compound	space group	measured	functional	result
1T-NbS2	P-3m1	NbS2 (R3m): density 4.54 g/cm³	r2SCAN+D4	mass per unit volume 4.42 g/cm³; energy relative to competing phases 44 meV per atom; D(E$_F$) 0.65 per eV per atom
Cs$_4$MgIn$_2$As$_4$	Pccm	-	r²SCAN	mass per unit volume 4.35 g/cm³; energy relative to competing phases 21 meV per atom; crystal binding energy relative to isolated atoms 2.54 eV per atom
alpha-Hg3S2Cl2	I213	density 6.827 g/cm³ (corderoite, from X-ray cell)	r2SCAN+rVV10	mass per unit volume 6.84 g/cm³; energy relative to competing phases -60 meV per atom; crystal binding energy relative to isolated atoms 2.11 eV per atom
PtS	P42/m	PtS (P42/mmc): density 10.04 g/cm³ (300 K), cohesive energy 4.83 eV per atom	r²SCAN	mass per unit volume 10.96 g/cm³; energy relative to competing phases 36 meV per atom; crystal binding energy relative to isolated atoms 4.83 eV per atom
CoGe2As4	P-3m1	-	r²SCAN	mass per unit volume 5.67 g/cm³; energy relative to competing phases 148 meV per atom; crystal binding energy relative to isolated atoms 3.44 eV per atom; D(E$_F$) 0.22 per eV per atom
Sc$_4$Rh$_3$Sn	R-3m	-	r²SCAN	mass per unit volume 6.97 g/cm³; energy relative to competing phases 89 meV per atom; crystal binding energy relative to isolated atoms 5.36 eV per atom; D(E$_F$) 0.47 per eV per atom
bismuth pyrotitanate	Fd-3m	-	r²SCAN	mass per unit volume 7.56 g/cm³; energy relative to competing phases 56 meV per atom; crystal binding energy relative to isolated atoms 5.45 eV per atom
Ti$_8$Hg$_6$N$_5$	P-3m1	-	r²SCAN	mass per unit volume 9.87 g/cm³; energy relative to competing phases 32 meV per atom; crystal binding energy relative to isolated atoms 4.48 eV per atom; D(E$_F$) 0.50 per eV per atom
PdCO3	Pnma	-	r2SCAN+rVV10	mass per unit volume 4.70 g/cm³; energy relative to competing phases 120 meV per atom; crystal binding energy relative to isolated atoms 5.10 eV per atom
MnSn	P6/mmm	-	r²SCAN	mass per unit volume 7.18 g/cm³; energy relative to competing phases 10 meV per atom; crystal binding energy relative to isolated atoms 3.29 eV per atom; D(E$_F$) 0.41 per eV per atom
AlVN$_2$	P6$_3$/mmc	-	r²SCAN	mass per unit volume 5.30 g/cm³; energy relative to competing phases 127 meV per atom; crystal binding energy relative to isolated atoms 5.83 eV per atom
W2MoN3	P4mm	-	r²SCAN	mass per unit volume 12.19 g/cm³; energy relative to competing phases 36 meV per atom; crystal binding energy relative to isolated atoms 6.46 eV per atom; D(E$_F$) 0.28 per eV per atom
SnTa2O6	P31m	-	r²SCAN	mass per unit volume 7.43 g/cm³; energy relative to competing phases 95 meV per atom; crystal binding energy relative to isolated atoms 6.67 eV per atom
GaGeS$_2$	P-3m1	-	r2SCAN+D4	mass per unit volume 3.99 g/cm³; energy relative to competing phases 71 meV per atom
Cs$_9$Pd$_5$C$_5$	R-3	-	r²SCAN	mass per unit volume 5.14 g/cm³; energy relative to competing phases 105 meV per atom; crystal binding energy relative to isolated atoms 3.35 eV per atom; D(E$_F$) 0.16 per eV per atom
NbPtAl	F-43m	-	r²SCAN	mass per unit volume 9.47 g/cm³; energy relative to competing phases 20 meV per atom; crystal binding energy relative to isolated atoms 6.03 eV per atom